amorphous In-Ga-O with In:Ga = 1:1, O atom (bonded to 3 Ga; 3.17 Å from the defect) at an O vacancy (charge 0; the missing O was bonded to 3 In and 1 Ga; nearest metals Ga at 1.5 Å, In at 2.0 Å, In at 2.4 Å, In at 2.5 Å and Ga at 3.5 Å); r2SCAN (remark: not checked against measurements; a learned potential made the glass; with the core hole its sign may differ); initial-state O 1s core-level binding energy shift relative to the O average in the defect-free film: 0.07 eV; defect-induced initial-state shift in the O 1s binding energy of the same atom: -0.05 eV
TiSi (space group Pnma), Cu on Si's site; optB86b-vdW on r2SCAN geometries (remark: not checked against measurements); dissolution energy of Cu with elemental bulk Cu and Si as reference states: 1.28 eV
silver (space group Fm-3m), vacancy-assisted Ru migration, substitutional on the Ag site, paired with V_Ag; PBEsol on r2SCAN geometries (remark: the same calculation in r2SCAN missed its lab check on differences between solutes); E_a for diffusion, equilibrium c_v: 2.35 eV; activation energy for diffusion with a frozen-in vacancy concentration: 1.36 eV
Si-O bond-breaking step in wet etching of Al silicate by aqueous H3PO4 (cluster model SiF3-OAl(OH)2(H2O)), plus 3 explicit H2O, etchant conc. 1 M, proceeding associatively; ωB97M-V/SMD//B3LYP-D4 (remark: this method missed its lab check; the metal has fewer neighbors than in many solids, so may react far more easily than its film; the metal may hold too few waters; forms with a further bridge, which can be much lower, were left out); gas-phase electronic component of the free-energy barrier at 25 °C: 49.2 kJ mol⁻¹; continuum solvation component of the Gibbs free energy barrier at 25 °C: 4.5 kJ mol⁻¹; zero-point component ΔE_ZPE of the Gibbs activation energy at 25 °C: -9.0 kJ mol⁻¹; thermal enthalpy correction to ΔG‡ (excluding ZPE) at 25 °C: 0.5 kJ mol⁻¹; −TΔS contribution to ΔG‡ at 25 °C: -2.7 kJ mol⁻¹
zinc blende GaN with Zn on 8.33% of the cation sites and Sn on 8.33% of the cation sites, stress-free, one quasi-random Ga40Zn4Sn4N48 cell; r2SCAN+rVV10; mean Ga charge state from Bader partitioning, positive for electron loss: 1.65 e; mean Sn charge state from Bader partitioning, positive for electron loss: 2.01 e; mean Zn charge state from Bader partitioning, positive for electron loss: 1.10 e; mean N charge state from Bader partitioning, positive for electron loss: -1.64 e
SiH2ClOCH3 + CH3OH → SiH2(OCH3)2 + HCl (gas-phase protonolysis); r2SCAN-D4//ωB97X-D3(BJ) (remark: the same calculation in ωB97M-V missed its lab check on activation energies; part of the path wasn't followed, so the barrier may be higher); singlet TS enthalpy relative to isolated reactants (T = 298 K): 37.6 kJ mol⁻¹
monoclinic HfO2(001) after amination, with bridge-bonded NH2 at 3.8 nm⁻² and bridge-bonded OH at 3.8 nm⁻², F atom (in C4F5; bonded to C; F-C 1.36 Å) of reacted hexafluorobutadiene (split into C4F5 (on O) and F (on Hf)), surface concentration Γ = 0.95 nm⁻²; r2SCAN ΔSCF on r2SCAN+rVV10 geometries (remark: its lab check passed, but had no case like this; the surface is metastable, as it has a lower form; other products may be lower; less sure, as electrons probably drifted into a level that the hole pulls down); BE(F 1s) relative to E_vac of the surface prior to adsorption (single-line experimental calibration): 691.66 eV
otherwise clean GaAs(001)-β2(2×4), reaction AsH2C(CH3)3(g) + Cl* → AsHC(CH3)3* + HCl(g) (exchange with a surface group; the molecule's H atom bonds to the surface group's Cl atom, and the rest of the molecule stays on the surface) at a surface Ga atom at the trench's edge, a neighbouring As bears H, 2.55 nm² cell; rev-vdW-DF2//r2SCAN+rVV10 (remark: not checked against measurements; a higher saddle may lie on the way; a lower path may exist; the barrier may be largely the molecule's release from another site); E_a from the adsorbed state: 1.94 eV; ΔE_TS with reactants at infinite separation as reference: 1.01 eV; reverse barrier height with respect to the products in their adsorbed state: 1.24 eV
hexagonal lanthana, point defect Ni_La, net spin moment: 2 μB for charge -1, 1 μB for charge -2, metastable defect configuration for charge -2; HSE06 (remark: it has rearranged away from the named sites; such values missed their lab check); lattice relaxation energy in charge state -1, starting from the relaxed structure of charge state -2: 1.40 eV; lattice relaxation energy in charge state -2, starting from the relaxed structure of charge state -1: 1.61 eV
bare monoclinic ZrO2(-111), Cl atom (bonded to Si; Cl-Si 2.04 Å; one of 2 alike) of intact adsorbed Si2Cl6, coverage 0.75 per nm²; r2SCAN+rVV10 (remark: at best metastable, as a reacted form is lower); z − z(top heavy atom of the adsorbate-free surface): 4.0 angstrom
the transition state of the gas-phase ligand exchange SiBr4 + SiH2I2 → SiBr3I + SiH2BrI, singlet path; ωB97X-D3(BJ); unsigned imaginary frequency ν_i: 95 1/cm; Hirshfeld fragment charge (first reactant): -0.17 e
the gas-phase protolysis SiH(CH3)2(N(CH3)2) + H2 → SiH2(CH3)(N(CH3)2) + CH4; ωB97M-V//ωB97X-D3(BJ); H(products) − H(reactants) at 298 K: -9.5 kJ mol⁻¹; Gibbs free energy of reaction at 100 °C and 1 bar: -15.2 kJ mol⁻¹; Gibbs free energy of reaction at 200 °C and 1 bar: -16.1 kJ mol⁻¹; Gibbs free energy of reaction at 300 °C and 1 bar: -16.6 kJ mol⁻¹; Gibbs free energy of reaction at 400 °C and 1 bar: -16.8 kJ mol⁻¹
Cl adatom on Si-precovered (15.7 per nm²), Si-terminated TaSi2(10-12), cell cross-section 1.53 nm^2; RPBE//rev-vdW-DF2 (remark: the same calculation in rev-vdW-DF2 missed its lab check on clean surfaces; the surface itself rearranges; the layer rearranges into a lower form than its reference; an adsorbed state may be short-lived; the layer has a lower arrangement that the search missed; the layer is metastable); E_ads (negative if bound): -3.44 eV
RuO4 on CO-precovered Ru(0001) (5.9 CO/nm²), cell cross-section 1.02 nm^2; r2SCAN+rVV10//rev-vdW-DF2 (remark: the same calculation in rev-vdW-DF2 missed its lab check on clean surfaces; an adsorbed state may be short-lived; it may split as it lands; a ligand has nearly left the adsorbed molecule); shift in adsorption energy vs. the clean surface (positive if weaker): 0.65 eV
clean Pd(111) surface, surface Pd atom (bonded to 9 Pd, and to As of the adsorbate; level with the adsorbate-free surface's top heavy atom; one of 2 alike) beside reacted AsH3 (split into As (on Pd) and 3 × H (on Pd)), surface concentration Γ = 0.95 nm⁻²; PBEsol ΔSCF on r2SCAN+rVV10 geometries (remark: its lab check passed, but had no case like this; other products may be lower); E_B(Pd 3d5/2) (E_F = 0, calibrated to one experimental line): 335.70 eV; Pd 3d5/2 relative binding energy (substrate line set to zero): 0.62 eV
SiHCl3 adsorbed on Si-terminated tetragonal MoSi2(112) precovered with 16.9 Si per nm², 1.24 nm² cell; r2SCAN+rVV10//rev-vdW-DF2 (remark: the same calculation in rev-vdW-DF2 missed its lab check on clean surfaces; the surface itself rearranges; the layer rearranges into a lower form than its reference; the layer has a lower arrangement that the search missed); E_ads (negative if bound): -0.47 eV; shift in adsorption energy vs. the clean surface (positive if weaker): -0.06 eV
indium arsenide (space group F-43m), under (110)[001] shear, all other stress components relaxed; PBEsol (remark: not checked against measurements); shear strain (engineering) at peak stress: 26.2 %
4H-silicon carbide, defect pair of substitutional vanadium on the Si site and substitutional F on the C site, 4H, charge state +1, S = 3/2, hexagonal C and quasi-cubic Si sites, approximately C1 symmetry; DD-PBE0 on HSE06 geometries (remark: this charge is never the stable one; a state with opposed spins is lower; the ground state is unsure); N↑ − N↓ summed over all C atoms: 0.21 electrons; N↑ − N↓ summed over all F atoms: 0.14 electrons; N↑ − N↓ summed over all Si atoms: 0.67 electrons; N↑ − N↓ summed over all V atoms: 1.97 electrons
amorphous In-Ga-Zn oxide (In:Ga:Zn = 2:1:3), Zn atom (bonded to 4 O; 3.91 Å from the defect) at an O vacancy with one H 3.6 Å away (charge -1; as H on metal; the missing O was bonded to 1 In, 2 Ga and 1 Zn; the metals nearest to the vacant site are Ga at 1.3 Å, In at 1.7 Å, Zn at 2.7 Å, Ga at 3.1 Å and Zn at 3.3 Å); LAK on r2SCAN geometries (remark: such values missed their lab check; a learned potential made the glass; metals trap two of the electrons, and in HSE06 such forms are almost never as stable as charge +1); zinc-67 quadrupolar coupling C_Q: 38.9 MHz
rearranged, otherwise bare β-Si3N4(0001) slab with Cl adatoms at an areal density of 4.0 nm⁻², 1.50 nm^2 surface supercell; r2SCAN+rVV10 (remark: a rebuilt layer, which a real surface needn't reach); mean Bader charge of added Cl bonded to 1 Si: -0.78 e; mean Cl-Si bond distance for added Cl coordinated to 1 Si: 2.036 angstrom
SiO2 (space group P41212), α-cristobalite structure, in tension along [001], other stresses relaxed; r2SCAN; true stress at 1% elongation: 0.44 GPa; true stress at 2.5% elongation: 1.13 GPa
gas-phase dissociation Sc(NMe2)2(OH) → Sc(NMe2)2 + OH; CCSD(T)//ωB97X-D3(BJ) (remark: not checked against measurements); BDE(0 K): 5.65 eV
homogeneous gas reaction RuCl4 + CH3 → RuCl3 + CH3Cl (abstraction route); ωB97M-V//ωB97X-D3(BJ) (remark: this method missed its lab check on activation energies; a ground state's spin is unsure); ΔH‡ (298 K, doublet path, vs. separated reactants): -33.9 kJ mol⁻¹
Mn adsorbed on free-standing single-layer 2H-WS2; rev-vdW-DF2 (remark: such values missed their lab check); (+/2+) charge transition level above the VBM: -0.51 eV; (+/2+) charge transition level below the CBM: 2.38 eV; vacuum-aligned ε(+2/+1): -6.44 eV